Calculated properties

Within binary-encounter-Bethe (BEB) theory on G0W0 levels//ωB97X-D3(BJ), gaseous GaMe(OiPr) (name: isopropoxo(methyl)gallium) (remark: this method missed its lab check) is found to have a maximum total electron-impact ionization cross section of 17.3 Å².

The ligand transfer F* + HBr → Br* + HF, which hands Br to a top Hf atom (originally bonded to 6 F) on amorphous HfF4 (1.39 nm² cell) was studied in HSE06-D3(BJ)//r2SCAN+rVV10 (remark: not checked against measurements; one site of one small amorphous model), where its pre-reaction adsorption energy, negative for a bound state equals -0.47 eV, its reaction energy at infinite separation of both reactants and products equals 0.06 eV, its ΔE_rxn (separated reactants → adsorbed products, before desorption) equals -0.37 eV and its product desorption energy equals 0.43 eV.

Within HSE06 on r2SCAN geometries, an O atom (bonded to 1 In and 3 Zn at 1.95 to 2.21 Å) in a-InGaZnO (In:Ga:Zn = 1:1:4) (defect-free, melt-quenched sample 6) (remark: such values missed their lab check; a learned potential made the glass) is found to have a ¹⁷O quadrupole coupling constant (C_Q) of -1.94 MHz.

An N atom (bonded to 2 C, and to Ga of the surface) of intact adsorbed pyridine on bare GaN (10-10) substrate (1.01 nm⁻² coverage) was studied in HSE06 ΔSCF on r2SCAN+rVV10 geometries (remark: its lab check passed, but had no case like this; less sure, as electrons probably drifted into a level that the hole pulls down), where its N 1s BE (vs. E_vac of the adsorbate-free surface, one-point calibration to experiment) equals 405.59 eV and its N 1s CLS relative to the substrate component equals 3.80 eV.

Within r2SCAN+rVV10 on rev-vdW-DF2 geometries, an ordered monolayer of the sulfonic acid C8H18O3S (R-SO3H → RSO3* + ½ H2, R = octyl) on uncoated RuAl(110) substrate (areal density 3.19 nm⁻², 2-molecule supercell) (remark: this kind of calculation missed its lab check; r2SCAN+rVV10's magnetism here may be an artefact; such changes were mostly too negative) is found to have a ΔΦ of -2.17 eV.

the splitting of surface-bound CH3F into surface-bound CH3 and one fluorine adatom on the silicon/titanium-terminated (131) face of C54 TiSi2 (a-axis shortest, c-axis longest) was studied in r2SCAN+rVV10//rev-vdW-DF2 (remark: not checked against measurements), where its reaction energy for separately adsorbed reactants and products equals -2.25 eV.

Within DD-RSH-CAM, a boron interstitial defect (B_i) in InAlP2 [P-4m2] (remark: a charge may not be stable; a lower state may be missing; this method missed its lab check) is found to have a (-/2-) charge transition level above the VBM of 2.31 eV and a (-/2-) charge transition level below the CBM of 0.06 eV.

Within RPBE//r2SCAN+rVV10, the reaction C2H2(g) → C2H2* (addition to dangling bonds; one C atom bonds to the bare site) at a bare C atom on diamond(001) (2×1), H-covered apart from the site (H* on an C next to the site, 1.01 nm² cell) (remark: not checked against measurements) is found to have an adsorption energy prior to reaction, negative for binding of 0.00 eV and a reaction energy ΔE, separated reactants → product of -0.73 eV.

A Zn atom (bonded to 4 O; 2.42 Å from the defect) at interstitial H (charge +1; as a hydroxyl; nearest metals Ga at 2.3 Å, Zn at 2.4 Å, Zn at 2.5 Å, Zn at 2.7 Å and Ga at 2.9 Å) in a-InGaZnO (In:Ga:Zn = 1:3:2) was studied in r²SCAN (remark: not checked against measurements; a learned potential made the glass; includes a lasting rearrangement of the glass; without the cell's charged background, about 0.2 eV higher per unit of positive charge; with the core hole its sign may differ), where its Zn 1s BE shift (initial state only) vs. mean Zn BE of the defect-free film equals 0.55 eV and its Zn 1s BE shift (initial state only, same atom, defective minus pristine) equals 0.36 eV.

Within HSE06 on r2SCAN geometries, an O atom (bonded to 1 In and 3 Zn; 3.61 Å from the defect) at interstitial H (charge -1; as a hydroxyl; nearest metals Zn at 2.5 Å, Zn at 2.6 Å, Zn at 2.7 Å, In at 2.9 Å and Zn at 3.2 Å) in amorphous In-Zn oxide (In:Zn = 1:1) (remark: such values missed their lab check; a learned potential made the glass; it may ionize in a larger cell; metals trap two of the electrons, and in HSE06 such forms are almost never as stable as charge +1) is found to have a ¹⁷O quadrupole coupling constant (C_Q) of 3.56 MHz.

Within r2SCAN+rVV10, the reaction Si-OH + HBr → Si-Br + H2O of one molecule with one Si-OH bond in a-SiO2 with OH:Si = 1:6 (Si36O75H6 cell) (r(Si–O) = 1.61 Å, θ(Si–O–H) = 125°, one bond selected for low E_TS, attacked Si CN = 4 (O), leaving O CN = 1 (H) + 1 (Si)) (remark: not checked against measurements; the glass is a bond-switching model) is found to have an insertion energy of the intact molecule from the gas phase to a site beside the bond in the empty glass of -0.19 eV.

The recoil ejection of Al(OH) from the surface of (10-10) surface of AlN with one OH bonded to each surface Al and one H bonded to each surface N (center-of-mass impulse on Al(OH) along the outward normal, with its Al atom 2.16 Å below the highest atom and 3 Al-N bonds to the substrate, cell area 0.93 nm², T = 0 K) was studied in r2SCAN+rVV10 on r2SCAN geometries (remark: not checked against measurements), where its neutral Al(OH) removal energy at frozen geometry equals 10.04 eV.